Computed values

| Crystal | Space group | Case | Method | Remark | Result |
|---|---|---|---|---|---|
| Cd2ZnS2Te | P3m1 | (11-20) surface, 4.1 Å film | DFT (PBEsol) | - | ionization energy 5.81 eV |
| Sr2MgRh4As3 | C222, orthorhombic | Ga at the As position (4-fold site), 1 in 9 | DFT (PBEsol) | - | energy of substitution 0.47 eV |
| Ga3Al3As4Sb2 | P3m1 | neutral Sb interstitial, 48-atom cell, from the pure elements | HSE06 hybrid DFT | doubtful: it includes the strain energy of another functional's geometry | formation energy 4.71 eV |
| La3Co2Si2N3 | I4/mmm | (100) surface, 7.5 Å film | PET-OMat-S (machine-learned potential) | - | surface energy 1.43 J/m2 |
| Rb2PtBr2I4 | I4/mmm | Cl substituting for Br, 1 in 8 | r2SCAN+D3(BJ) | - | energy of substitution -0.18 eV |
| TiCo6Si6 | P6/mmm, hexagonal | (10-11) face, 10.9 Å film | r2SCAN meta-GGA | doubtful | total magnetic moment per atom 0.17 Bohr magnetons per atom |
| modified-fluorite ruthenium(IV) oxide | - | Bi at the Ru position, 1 in 8 | HSE06 hybrid DFT | - | average DOS within approximately ±0.4 eV of the Fermi level 0.301 states/eV per atom |
| CoV | Pm-3m, cubic | (110) face, 12.1 Å film | N12 | doubtful: it includes the strain energy of another functional's geometry | surface energy 2.51 J/m2 |
| CsRbSb2S4 | C2, monoclinic | neutral Sb vacancy (2-fold site), 32-atom cell | DFT (PBEsol) | doubtful | total spin magnetic moment of the cell 0.327 Bohr magnetons; maximum spin magnetic moment on a single atom 0.029 Bohr magnetons |
| D03 Fe3Ga | Fm-3m, cubic | Pt at the Fe position (next to 4 Fe and 4 Ga), 1 in 24 | DFT (PBEsol) | doubtful: the average over energy may be far from the value at the Fermi level itself, and can even change the other way | average DOS within approximately ±0.4 eV of the Fermi level 0.895 states/eV per atom |
| Zr2AgAl2 | P4/mbm, tetragonal | (100) face, 9.9 Å film | r2SCAN meta-GGA | - | surface energy 1.88 J/m2 |
| Ta9Re2Si16 | C2 | middle pair | HSE06 hybrid DFT | - | average DOS within approximately ±0.4 eV of the Fermi level 0.290 states/eV per atom |
| Ba2SrZn2Ga2 | R-3m, rhombohedral | - | r2SCAN meta-GGA | - | atomic volume 33.9 A^3/atom |
| CsK3Cu2P2 | Pm, monoclinic | neutral K vacancy (next to 2 Cs, 4 Cu, 5 K and 4 P), 32-atom cell | DFT (PBEsol) | - | total spin magnetic moment of the cell 1 Bohr magnetons; maximum spin magnetic moment on a single atom 0.059 Bohr magnetons |
| Pb3Sn2Se5 | - | slab model of the (010) surface, about 9 Å thick ({100} on the underlying cubic axes), with Mg for the outermost Sn | r2SCAN meta-GGA | - | E_vac − E_CBM 3.76 eV |
| Y2IrNiAl | Imm2 | (100) surface, 6.2 Å film | DFT (PBEsol) | - | electron work function 3.47 eV |